First-principles data

Task: estimate the SevenNet-0 (machine-learned potential) result for the (100) facet of InAl2As3 (indium aluminum arsenide) (Cmc21) (film 12.3 angstroms in thickness).
Answer: surface energy γ 0.47 J/m^2